1. amorphous InGaZnO<sub>4</sub> (a-InGaZnO<sub>4</sub>), O atom (neighbours Ga at 1.84 Å (which has 4 O), Zn at 1.92 Å (3 O), Zn at 1.94 Å (5 O); 2.42 Å from the defect) at interstitial H (charge 0; as H on metal; nearest metals Zn at 1.7 Å, Zn at 2.0 Å, Ga at 2.7 Å, Zn at 2.9 Å and In at 3.2 Å): HSE06 on r2SCAN geometries (remark: a learned potential made the glass; this form is never the stable one in HSE06) isotropic ¹⁷O hyperfine constant a<sub>iso</sub> -27.3 MHz, smallest-magnitude principal value of the ¹⁷O hyperfine tensor -1.6 MHz, intermediate-magnitude ¹⁷O A-tensor principal component -2.0 MHz, largest-magnitude principal value of the ¹⁷O hyperfine tensor -78.2 MHz